r²SCAN gives Mg₅Si₃ (I4/mcm, tetragonal) a mean interband ε2 from 800 to 2500 nm of 23.